First-principles data

Task: estimate the r2SCAN result for HfB (#63) (on the lattice of NbB).
Answer: mean distance to the nearest neighbour 2.144 Å and mean distance from the Hf site to its 7 nearest neighbours 2.439 Å

Q: What does r2SCAN give for ZnGaNO (#26) (on the lattice of ZnAlNO)?
A: The mean distance to the nearest neighbour is 1.889 Å and the mean distance from the Ga site to its 4 nearest neighbours is 1.879 Å.

Q: What does r2SCAN give for Cd4Al (#71) (remark: doubtful: two programs disagree under PBEsol)?
A: The mean distance to the nearest neighbour is 2.972 Å.

Q: What does HSE06 give for Ca5VO6 (#12) (+2% uniaxial strain along [010], other dimensions held) (remark: not the ground state)?
A: The mean distance to the nearest neighbour is 2.319 Å, the shortest distance from V to its first shell of neighbours is 2.272 Å and the longest distance from V to its first shell of neighbours is 2.307 Å.

Task: estimate the r2SCAN result for MoCu (#38) (on the lattice of MoAg).
Answer: mean distance to the nearest neighbour 2.694 Å and mean distance from the Cu site to its 12 nearest neighbours 2.889 Å

Task: estimate the r2SCAN+D3(BJ) result for ZnN6 (#14) (+1.5% uniaxial strain along [010], other dimensions held).
Answer: mean distance to the nearest neighbour 1.278 Å, shortest distance from Zn to its first shell of neighbours 1.977 Å and longest distance from Zn to its first shell of neighbours 2.033 Å

Q: What does r2SCAN give for Ga2NAs (#115) (+1.5% shear strain between [110] and [001])?
A: The mean distance to the nearest neighbour is 2.162 Å, the shortest distance from Ga to its first shell of neighbours is 2.027 Å and the longest distance from Ga to its first shell of neighbours is 2.368 Å.

Task: estimate the r2SCAN result for ZrO2 (Pca21) (+3.6% shear strain between [001] and [010]).
Answer: mean distance to the nearest neighbour 2.068 Å, shortest distance from Zr to its first shell of neighbours 2.028 Å and longest distance from Zr to its first shell of neighbours 2.300 Å